We ran DFT (r2SCAN) on substitutional Zn on Ti sites at the (131) twin boundary in C54 TiSi2 (1.37 solute atoms per nm², with a the shortest axis and c the longest) (remark: not checked against measurements) and found that its segregation energy from the same sort of site in bulk TiSi2 (negative if bound) (most stable site) is -0.67 eV.